Calculated properties

ωB97M-V/SMD//B3LYP-D4 with no outer waters gives aqueous [Bi(H2O)8]³⁺ (square antiprismatic, singlet) a minimum Bi–water Wiberg bond order of 0.23 and a largest Bi–water Wiberg bond order of 0.24.